compound & symmetry & theory & remark & energy of mixing ΔE$_{mix}$ (reference states: V$_2$Al$_3$ and V$_2$Ga$_3$, both in space group C2/m) [meV per atom] \\
\hline
triclinic Ga$_2$AlV$_2$ & No. 1 & DFT (LDA) & doubtful: it includes the strain energy of another functional's geometry & -13.10 \\